Within r2SCAN+rVV10, PbSTe (#186) (at the lattice parameters of SnSTe) (remark: without LO-TO splitting) is found to have an ω_max(Γ) of 201 cm-1.
Within DD-r2SCANH, LaY2CuO6 (#6) is found to have a calculated bandgap of 2.68 eV.
Cd2HgSe2Te (P3m1) was studied in DFT (r2SCAN) (remark: doubtful: the gap is so narrow that the bands may be crossed or inverted), where its calculated bandgap equals 0.03 eV.
CaAg2InS4 (#121) was studied in DFT (r2SCAN), where its a equals 6.975 Å, its c equals 7.268 Å, its ρ_calc equals 4.686 g/cm³ and its average distance from each atom to its closest neighbor equals 2.546 Å.